Calculated properties

| compound | symmetry | functional | B$_{0}$ [GPa] |
|---|---|---|---|
| Sc$_{2}$S$_{3}$ (scandium(III) sulfide) | Immm, no. 71 | r2SCAN | 64 |
| Au6Sn7Si3P12 | C2 | r2SCAN+rVV10 | 82 |
| V$_{4}$SiC$_{2}$ | Cmcm, no. 63 | r2SCAN | 242 |
| Y$_{3}$CP | C2/m, no. 12 | r2SCAN | 71 |
| TlBaVO$_{4}$ | Pnma, no. 62 | r2SCAN | 53 |
| Si2Te3 | P-31m | r2SCAN+D4 | 29 |
| BaYb$_{3}$O$_{4}$ | R-3m, no. 166 | r2SCAN | 110 |
| LuScAl$_{2}$O$_{6}$ | Pmn2$_{1}$, no. 31 | r2SCAN | 225 |